Simulation summary

We ran SCAN on V_Al (q = 0) in MgAl2 in Fd-3m, #227 (calculated in a cell of 48 atoms) and found that its electronic DOS in a window of about ±0.4 eV centered on the Fermi energy is 0.418 states/eV per atom.
When TiVSi4 in F222 is calculated with DFT-PBEsol, the electronic DOS in a window of about ±0.4 eV centered on the Fermi energy is 0.356 states/eV per atom.